At the r²SCAN level, Ga₂Sn₂Bi(101) surface (I4/mmm, tetragonal) (thickness t = 3.8 Å) shows a γ_surf of 0.50 J/m^2.
According to GGA-PBEsol, SrMnSb₂(101) surface (P4/nmm, tetragonal) (thickness t = 8.1 Å) (remark: not the ground state) has a γ_surf of 0.50 J/m^2.
According to r2SCAN+D3(BJ)-ATM, the (11-20) surface of Sr3SSe2 (P-3m1) (6.5 Å film) has a γ_surf of 1.00 J/m^2.
At the HSE level, Au₄Cu₄In(100) surface (I4/m, tetragonal) (thickness t = 4.0 Å) (remark: doubtful: it includes the strain energy of another functional's geometry) shows a γ_surf of 1.14 J/m^2.
According to HSE, Cu₂ZnSiS₃Te(010) surface (Cm, monoclinic) (thickness t = 11.3 Å) has a γ_surf of 0.37 J/m^2.
At the r2SCAN+SOC level, Ba₂As(110) surface (Fm-3m, cubic) (thickness t = 16.4 Å) (remark: doubtful: it includes the strain energy of another functional's geometry) shows a γ_surf of 0.49 J/m^2.
According to GGA-PBEsol, the (100) surface of PdAu4In (C2/m) (8.7 Å film) has a γ_surf of 1.21 J/m^2.
According to AM05, NaTl₂CrCl₆(11-20) surface (P-3m1, trigonal) (thickness t = 13.8 Å) (remark: doubtful: it includes the strain energy of another functional's geometry) has a γ_surf of 0.08 J/m^2.